Relaxed structures from a DFT study of the reaction O-Ti(OEt)3* + H → O-Ti(OEt)2* + EtOH (ligand's removal by a hydrogen atom; following O-H* + Ti(OEt)4 → O-Ti(OEt)3* + EtOH; the grafted Ti is bonded to one O of the surface) on α-cristobalite SiO2(101) with 4.9 single silanols per nm²

They can include metastable forms, forms that only their symmetry keeps from distorting, and reference structures, such as a clean host or a free molecule. Many lattices were held, and may come from another functional. Learned potentials proposed many of the starting structures, and made any amorphous part.

A slab (4 C, 25 H, 66 O, 32 Si and 1 Ti atoms, net moment 1 μB), relaxed in r2SCAN+rVV10 with the first 40 atoms held:
128
Lattice="12.8567 0 0 -2.0524 12.6918 0 0 0 25" pbc="T T F"
H 7.08 2.814 6
H 3.353 5.987 6
H -0.375 9.16 6
H 8.755 12.333 6
H 1.73 0.184 6.474
H 10.859 3.357 6.474
H 7.132 6.53 6.474
H 3.405 9.703 6.474
O 5.86 1.102 7.332
O 2.133 4.275 7.332
O 11.262 7.448 7.332
O 7.535 10.621 7.332
Si 6.589 2.542 7.355
Si 2.862 5.715 7.355
Si -0.866 8.888 7.355
Si 8.264 12.061 7.355
Si 2.254 0.295 7.843
O 9.267 0.518 7.774
Si 11.383 3.467 7.843
O 5.539 3.691 7.774
Si 7.656 6.64 7.843
O 1.812 6.864 7.774
Si 3.929 9.813 7.843
O 10.941 10.037 7.774
O 0 2.816 7.898
O 9.129 5.989 7.898
O 5.402 9.162 7.898
O 1.675 12.335 7.898
Si 5.232 0.017 8.345
O 2.383 1.84 8.29
Si 1.505 3.19 8.345
O 11.512 5.013 8.29
Si 10.634 6.363 8.345
O 7.785 8.186 8.29
Si 6.907 9.536 8.345
O 4.058 11.358 8.29
O 7.806 2.577 8.414
O 4.078 5.75 8.414
O 0.351 8.923 8.414
O 9.481 12.096 8.414
Si 9.11 1.722 8.849
O 10.408 2.679 8.866
Si 5.378 4.892 8.853
O 6.68 5.849 8.864
Si 1.651 8.064 8.855
O 2.953 9.022 8.864
Si 10.776 11.237 8.852
O -0.774 12.188 8.867
O 5.225 0.632 9.841
O 1.531 3.846 9.814
O 10.668 7.012 9.82
O 6.924 10.182 9.826
O 5.199 4.307 10.349
O 10.524 10.66 10.337
O 8.945 1.15 10.354
O 1.476 7.476 10.35
O 0.125 2.15 11.231
O 9.183 5.36 11.213
O 5.445 8.539 11.236
Si 4.563 0.425 11.3
Si 0.87 3.59 11.258
Si 9.986 6.767 11.254
Si 6.262 9.934 11.269
O 1.715 11.713 11.34
O 3.595 1.665 11.649
O -0.181 4.775 11.585
O 8.969 7.976 11.582
O 5.268 11.158 11.635
Si 9.45 1.394 11.875
Si 5.675 4.54 11.881
Si 1.931 7.701 11.892
Si 11.049 10.842 11.859
O -0.354 10.173 12.005
O 10.909 0.778 12.149
O 7.146 3.924 12.142
O 9.547 2.96 12.242
O 5.804 6.115 12.217
O 3.407 7.1 12.166
O -1.65 12.403 12.243
O 2.031 9.265 12.262
O 5.77 0.445 12.397
Si 12.473 1.113 12.377
O 2.029 3.653 12.379
Si 8.69 4.323 12.363
O 11.135 6.767 12.393
Si 4.957 7.48 12.374
O 7.414 9.943 12.404
Si 1.148 10.619 12.417
Si -0.396 5.9 12.734
Si 8.741 9.08 12.746
Si 5.069 12.332 12.72
O 8.386 0.625 12.829
Si 3.343 2.797 12.793
O 0.875 6.893 12.821
O 10.002 10.083 12.84
O 4.626 3.79 12.853
O -0.123 1.791 13.834
O 8.926 5.011 13.824
O 5.228 8.14 13.839
O 1.244 11.205 13.903
H 6.147 8.102 14.144
H 0.793 1.757 14.155
O 2.971 2.149 14.22
H 9.838 4.97 14.15
O -0.746 5.177 14.154
O 8.39 8.334 14.153
O 4.806 11.659 14.218
H -0.343 4.316 14.321
H 8.749 7.446 14.283
H 5.163 10.775 14.396
H 3.636 1.547 14.66
H 2.755 7.528 14.899
Ti 2.754 11.531 14.971
O 4.825 0.675 15.362
H 1.328 8.249 15.665
H 5.46 2.574 15.784
O 3.333 10.015 15.776
C 2.319 7.828 15.853
H 6.615 1.292 16.167
C 5.551 1.561 16.2
H 2.204 6.934 16.473
C 3.211 8.84 16.541
H 4.214 8.418 16.688
H 2.813 9.098 17.532
C 5.034 1.524 17.623
H 3.984 1.825 17.657
H 5.116 0.514 18.036
H 5.609 2.203 18.259

A slab (4 C, 25 H, 66 O, 32 Si and 1 Ti atoms, net moment 1 μB), relaxed in r2SCAN+rVV10 with the first 40 atoms held:
128
Lattice="12.8567 0 0 -2.0524 12.6918 0 0 0 25" pbc="T T F"
H 7.08 2.814 6
H 3.353 5.987 6
H -0.375 9.16 6
H 8.755 12.333 6
H 1.73 0.184 6.474
H 10.859 3.357 6.474
H 7.132 6.53 6.474
H 3.405 9.703 6.474
O 5.86 1.102 7.332
O 2.133 4.275 7.332
O 11.262 7.448 7.332
O 7.535 10.621 7.332
Si 6.589 2.542 7.355
Si 2.862 5.715 7.355
Si -0.866 8.888 7.355
Si 8.264 12.061 7.355
Si 2.254 0.295 7.843
O 9.267 0.518 7.774
Si 11.383 3.467 7.843
O 5.539 3.691 7.774
Si 7.656 6.64 7.843
O 1.812 6.864 7.774
Si 3.929 9.813 7.843
O 10.941 10.037 7.774
O 0 2.816 7.898
O 9.129 5.989 7.898
O 5.402 9.162 7.898
O 1.675 12.335 7.898
Si 5.232 0.017 8.345
O 2.383 1.84 8.29
Si 1.505 3.19 8.345
O 11.512 5.013 8.29
Si 10.634 6.363 8.345
O 7.785 8.186 8.29
Si 6.907 9.536 8.345
O 4.058 11.358 8.29
O 7.806 2.577 8.414
O 4.078 5.75 8.414
O 0.351 8.923 8.414
O 9.481 12.096 8.414
Si 9.11 1.722 8.849
O 10.409 2.679 8.866
Si 5.379 4.892 8.852
O 6.68 5.849 8.865
Si 1.651 8.064 8.855
O 2.953 9.023 8.864
Si 10.776 11.236 8.851
O -0.773 12.189 8.867
O 5.226 0.636 9.841
O 1.527 3.845 9.815
O 10.666 7.009 9.821
O 6.923 10.181 9.826
O 5.2 4.306 10.348
O 1.473 7.476 10.349
O 10.528 10.66 10.338
O 8.946 1.151 10.355
O 0.121 2.15 11.236
O 9.184 5.354 11.217
O 5.445 8.533 11.234
Si 4.561 0.423 11.298
Si 0.865 3.591 11.259
Si 9.983 6.763 11.254
Si 6.26 9.929 11.27
O 1.713 11.711 11.324
O -0.186 4.776 11.588
O 8.964 7.973 11.578
O 5.261 11.149 11.636
O 3.591 1.66 11.655
Si 9.446 1.389 11.878
Si 5.674 4.541 11.88
Si 1.929 7.701 11.891
Si 11.049 10.841 11.861
O -0.352 10.176 12.014
O 7.143 3.924 12.148
O 10.907 0.776 12.155
O 5.802 6.114 12.221
O 3.404 7.094 12.16
O -1.652 12.402 12.246
O 9.54 2.953 12.253
O 2.034 9.265 12.257
O 5.764 0.437 12.402
Si 12.471 1.111 12.382
O 2.025 3.654 12.378
Si 8.688 4.32 12.369
O 11.13 6.769 12.394
Si 4.952 7.479 12.374
O 7.413 9.94 12.404
Si 1.155 10.621 12.41
Si -0.4 5.904 12.735
Si 8.739 9.075 12.745
Si 5.065 12.32 12.722
O 8.383 0.612 12.827
Si 3.339 2.799 12.793
O 4.624 3.789 12.849
O 0.872 6.896 12.819
O 10.002 10.079 12.837
O -0.122 1.784 13.841
O 8.926 5.012 13.829
O 5.211 8.142 13.838
O 1.27 11.22 13.889
H 0.797 1.756 14.156
O 2.966 2.164 14.225
H 9.839 4.973 14.152
O -0.751 5.185 14.157
H 6.124 8.102 14.16
O 8.397 8.328 14.152
O 4.791 11.659 14.221
H -0.334 4.333 14.336
H 8.75 7.439 14.279
H 5.132 10.775 14.434
H 3.643 1.597 14.69
H 6.208 2.92 14.842
H 2.805 7.641 14.969
Ti 2.745 11.62 14.983
H 7.345 1.647 15.326
H 1.276 8.487 15.277
O 4.798 0.733 15.452
C 6.584 2.343 15.691
C 2.145 8.022 15.751
O 3.342 10.115 15.833
C 5.453 1.597 16.371
H 7.061 3.033 16.392
H 1.796 7.177 16.353
C 2.886 9.028 16.609
H 4.711 2.304 16.765
H 3.757 8.556 17.082
H 5.829 1.009 17.218
H 2.236 9.398 17.417
